a free-standing (011) film of 8 cation layers cut from polar orthorhombic (Pca21) ZrO2, polar axis c, with 3 × (O added as a peroxide) on each face per 38 Å² cell / r2SCAN+rVV10 (remark: not checked against measurements) / polar displacement at the film center normalized to the bulk value (along the bulk polar direction): 53 % / magnitude of the in-plane cation–anion polar displacement at the film center: 0.166 Å / out-of-plane cation displacement relative to the anions at the slab centre (towards the positive face): 0.050 Å
a free-standing (100) film of 6 cation layers cut from polar orthorhombic (Pca21) Hf0.5Zr0.5O2, polar axis c, Hf and Zr in alternate planes, 2×1 cell, bare / r2SCAN+rVV10 (remark: not checked against measurements) / polar displacement at the film center normalized to the bulk value (along the bulk polar direction): 81 % / magnitude of the in-plane cation–anion polar displacement at the film center: 0.236 Å / out-of-plane cation displacement relative to the anions at the slab centre (towards the positive face): 0.007 Å